Simulation summary

r2SCAN meta-GGA predicts that cubic Hf4GaO8 (space group #216) (-0.5% biaxial strain in the (001) plane) has an electronic density of states near the Fermi level (within about 0.4 eV) of 0.227 states/eV per atom, a strain energy of 0.294 meV per atom and a mean in-plane stress (negative in compression) of -0.608 GPa.
GGA-PBEsol predicts that hexagonal dihafnium sulfide (Hf2S) (space group #194) (remark: doubtful) has an electronic density of states near the Fermi level (within about 0.2 eV) of 0.456 states/eV per atom.
OFR2 gives trigonal ZrMo2Se8 (space group #164) (remark: doubtful: it includes the strain energy of another functional's geometry) a formation energy from the elements of -0.33 eV/atom.
GGA-PBEsol gives rhombohedral Ru4GaGe3 (space group #146) a ρ of 10.26 g/cm3, an avg. NN distance r_NN of 2.445 Å, a unit cell dimension a of 6.789 Å, a cell parameter along the c axis of 8.413 Å and a mean bond length between the Ru site and its 13 nearest neighbours of 2.757 Å.
rev-vdW-DF2 predicts that In2TeS (space group Ima2) (-1.2% biaxial strain in the (001) plane) has a calculated band gap E_g of 0.00 eV.
r2SCAN+rVV10 predicts that cubic carbon dioxide (CO2) (space group #205) (remark: doubtful) has a directional harmonic mean hole mass ⟨1/m_h*⟩⁻¹ of 4.045 m_0.
EAM (force field) gives tetragonal Pt5Pd (space group #123) an elastic modulus C44 of 78.91 GPa, a ν_VRH of 0.394, a speed of sound (longitudinal, polycrystalline) of 4.247 km/s, a S-wave velocity of the polycrystalline material of 1.780 km/s and an elastic-constant Debye temperature T_D of 243.2 K.
r2SCANh predicts that triclinic C6H6AlIO2 (space group #2) (at 0.5 GPa) has a calculated band gap E_g of 3.89 eV.
PBEsol+DMFT gives hexagonal FeCuSi (space group #194) (remark: not the ground state) a long-time d-shell moment in the paramagnet (maximum over sites) of 0.807 μ_B, a largest instantaneous d-shell moment m_inst of 1.866 μ_B and a quasi-particle mass in units of the bare band mass of 2.129.
QSGW predicts that orthorhombic ordered Ge0.5Si0.5O2 (space group #65) has a calculated band gap E_g of 7.37 eV.
HSE12s predicts that tetragonal ordered W0.5Mo0.5Ni (space group #123) (on the lattice of WMoRu2) has a calculated band gap E_g of 0.00 eV.
MACE-MPA-0 (machine-learned potential) predicts that tetragonal Nb5Ru (space group #123) has an elastic modulus C44 of 28.02 GPa, a ν_VRH of 0.403, a speed of sound (longitudinal, polycrystalline) of 5.506 km/s, a S-wave velocity of the polycrystalline material of 2.218 km/s and an elastic-constant Debye temperature T_D of 288.7 K.
r2SCAN+D3(BJ) predicts that trigonal VMo3S7Se (space group #156) (on the lattice of TaMo3S7Se) has an avg. NN distance r_NN of 2.410 Å and a mean bond length between the V site and its 6 nearest neighbours of 2.369 Å.
MACE-MPA-0+D3(BJ) (machine-learned potential) predicts that rhombohedral Sr4Te3 (space group #166) (-0.8% uniaxial strain along [1-100]) has a strain energy of 0.245 meV per atom and a stress along the uniaxial loading direction (positive for tension) of -0.241 GPa.
SevenNet-l3i5 (machine-learned potential) predicts that W3GeSi5 (space group I4mm) has an elastic modulus C44 of 112.5 GPa and a ν_VRH of 0.309.
r2SCAN meta-GGA gives rhombohedral Zr2Al3Ni (space group #166) a ρ of 5.387 g/cm3, an avg. NN distance r_NN of 2.703 Å, a unit cell dimension a of 5.270 Å, a cell parameter along the c axis of 12.38 Å and a mean bond length between the Al site and its 6 nearest neighbours of 2.611 Å.